Calculated properties

## LaScBr₄Cl₂ [Pm, #6], -0.75% uniaxial strain along [001]
r²SCAN results
remark: doubtful: the cell may not be fully relaxed
longest distance from La to its first shell of neighbours: 3.497 Å
mean transverse strain: -0.844 %

## CsAuTe [Pmma]
AM05 results
calculated smallest direct gap: 1.132 eV

## Co₃NiSi₈ [C2/m, #12]
GFN1-xTB (tight binding) results
volume: 14 Å³ per atom

## LaYO₃ [P3m1, #156], +1.5% uniaxial strain along [0001]
DFT-LDA results
energy relative to the unstrained cell: 1.180 meV/atom
uniaxial stress, positive in tension: 1.768 GPa